## reaction Ir(cyclo[CCH2CH2CHCHCH2CH2CH])(MeCp)* → Ir(MeCp)* + cyclo[CCH2CH2CHCHCH2CH2CH]* on Ir(111) precovered with 5.0 O per nm², 1.61 nm² cell
harmonic transition-state theory on optB88-vdW//rev-vdW-DF2 results
remark: the same calculation in rev-vdW-DF2 missed its lab check on clean surfaces' barriers; only an estimate, as no saddle converged
log10 of the forward rate coefficient in s⁻¹ at 200 °C: -8.2
log10 of the forward rate coefficient in s⁻¹ at 300 °C: -4.4
log10 of the forward rate coefficient in s⁻¹ at 400 °C: -1.8
log10 kb (s⁻¹ per site, unit coverages) at 300 °C: -8.7